DFT results

crystal  space group  system  theory  remark  electron effective mass [electron masses]
CN2OSe2  P2_12_12_1, No. 19  at 2 GPa  rev-vdW-DF2  -  1.08
C16H11IO  P1, No. 1  at 2 GPa  EV93  -  2.78
LuScCu2O2Se2  P4mm, No. 99  -  LDA+U  -  1.69
LiScPb2O6  P-31m, No. 162  -  r²SCAN  -  0.34
CaMgPH  R-3m, No. 166  -1% biaxial strain in the (0001) plane  GGA-PBEsol  -  0.50
Sn2Pb2GeSTe4  Imm2, No. 44  +0.5% biaxial strain in the (001) plane  r²SCAN  doubtful  0.18
Sr2FeAsO6  I4/m, No. 87  spins ferromagnetic  r²SCAN  -  0.59
BaSrSn2Br12  R-3m, No. 166  -  GGA-PBEsol  -  0.31